First-principles data

indium zinc oxide (amorphous, 5 In per 1 Zn), In atom (with a share of the trapped electrons; neighbours O at 2.16, 2.26, 2.26 and 2.37 Å; H at 2.21 Å; nearest metal In at 2.77 Å; 1.86 Å from the defect) at an O vacancy holding one H (charge -1; as H on metal; the missing O was bonded to 4 In; nearest metals In at 1.9 Å, In at 2.0 Å, In at 2.3 Å, In at 2.9 Å and Zn at 3.7 Å) by DFT (r2SCAN) (remark: a learned potential made the glass; it may ionize in a larger cell; metals trap two of the electrons, and in HSE06 such forms are almost never as stable as charge +1) -> gain of s electrons in the atom's sphere (relative to the same atom without the defect) 0.12
amorphous In-Zn oxide (In:Zn = 1:1), In atom (with a share of the trapped electrons; neighbours O at 2.23, 2.27, 2.29 and 2.31 Å; nearest metal Zn at 2.93 Å; 1.93 Å from the defect) at an O vacancy with one H 2.3 Å away (charge -1; as H on metal; the missing O was bonded to 1 In and 3 Zn; the metals nearest to the vacant site are In at 1.9 Å, Zn at 2.0 Å, Zn at 2.2 Å, Zn at 2.2 Å and In at 3.0 Å) by DFT (r2SCAN) (remark: a learned potential made the glass; it may ionize in a larger cell; metals trap two of the electrons, and in HSE06 such forms are almost never as stable as charge +1) -> gain of s electrons in the atom's sphere (relative to the same atom without the defect) 0.16
indium gallium oxide (amorphous, 3 In per 1 Ga), In atom (with a share of the trapped electrons; neighbours O at 2.06, 2.13, 2.23 and 2.27 Å; nearest metal In at 2.71 Å; 2.03 Å from the defect) at an O vacancy with one H 3.7 Å away (charge -1; as H on metal; the missing O was bonded to 2 In and 1 Ga; the metals nearest to the vacant site are In at 2.0 Å, In at 2.0 Å, In at 3.4 Å, In at 3.4 Å and In at 3.5 Å) by DFT (r2SCAN) (remark: a learned potential made the glass; metals trap two of the electrons, and in HSE06 such forms are almost never as stable as charge +1) -> gain of s electrons in the atom's sphere (relative to the same atom without the defect) 0.07
amorphous In-Ga-Zn-O (In:Ga:Zn = 1:4:1), Ga atom (with a share of the trapped electrons; neighbours O at 1.86, 1.94 and 2.00 Å; nearest metal Ga at 2.49 Å; 2.25 Å from the defect) at an O vacancy (charge 0; the missing O was bonded to 3 Ga; nearest metals Ga at 2.2 Å, Ga at 2.3 Å, Ga at 2.3 Å, Zn at 2.8 Å and Ga at 3.1 Å) by DFT (r2SCAN) (remark: a learned potential made the glass; includes a lasting rearrangement of the glass) -> gain of s electrons in the atom's sphere (relative to the same atom without the defect) 0.08
amorphous InGaZnO4 cooled from the melt at 270 K/ps, In atom (with a share of the trapped electrons; neighbours O at 2.16, 2.22, 2.23 and 2.34 Å; nearest metal Zn at 2.61 Å; 1.88 Å from the defect) at an O vacancy with one H 3.6 Å away (charge -1; as H on metal; the missing O was bonded to 2 In and 1 Ga; the metals nearest to the vacant site are Zn at 1.5 Å, In at 1.9 Å, Zn at 2.1 Å, Zn at 2.6 Å and Ga at 3.0 Å) by DFT (r2SCAN) (remark: a learned potential made the glass; metals trap two of the electrons, and in HSE06 such forms are almost never as stable as charge +1; includes a lasting rearrangement of the glass) -> gain of s electrons in the atom's sphere (relative to the same atom without the defect) 0.13
indium zinc oxide (amorphous, 1 In per 2 Zn), Zn atom (with a share of the trapped electrons; neighbours O at 1.96, 2.01 and 2.04 Å; nearest metal In at 2.61 Å; 1.57 Å from the defect) at an O vacancy (charge 0; the missing O was bonded to 1 In and 3 Zn; nearest metals Zn at 1.6 Å, In at 1.6 Å, Zn at 2.2 Å, Zn at 2.8 Å and In at 3.3 Å) by DFT (r2SCAN) (remark: a learned potential made the glass; it may ionize in a larger cell) -> gain of s electrons in the atom's sphere (relative to the same atom without the defect) 0.05
amorphous Ga2O3 (a-Ga2O3), Ga atom (with a share of the trapped electrons; neighbours O at 1.91, 1.95 and 2.01 Å; nearest metal Ga at 2.45 Å; 1.63 Å from the defect) at an O vacancy with one H 2.5 Å away (charge -1; as H on metal; the missing O was bonded to 3 Ga; the metals nearest to the vacant site are Ga at 1.1 Å, Ga at 1.6 Å, Ga at 2.5 Å, Ga at 3.1 Å and Ga at 3.4 Å) by DFT (r2SCAN) (remark: a learned potential made the glass; metals trap two of the electrons) -> gain of s electrons in the atom's sphere (relative to the same atom without the defect) 0.13
amorphous In-Ga-Zn-O (In:Ga:Zn = 1:1:4), In atom (with a share of the trapped electrons; neighbours O at 2.04, 2.10 and 2.16 Å; nearest metal In at 2.77 Å; 2.69 Å from the defect) at interstitial H (charge -1; as a hydroxyl; nearest metals Zn at 2.5 Å, Zn at 2.5 Å, In at 2.7 Å, Zn at 2.7 Å and Zn at 2.8 Å) by DFT (r2SCAN) (remark: a learned potential made the glass; metals trap two of the electrons, and in HSE06 such forms are almost never as stable as charge +1; includes a lasting rearrangement of the glass) -> gain of s electrons in the atom's sphere (relative to the same atom without the defect) 0.14